r2SCAN meta-GGA gives orthorhombic strontium scandate (Cmcm, #63) a high-frequency dielectric constant of 4.20, a frequency of the softest optical mode at the Brillouin-zone center of 97 cm^-1 and a highest zone-centre phonon wavenumber with the longitudinal-optical (LO) correction of 704 cm^-1.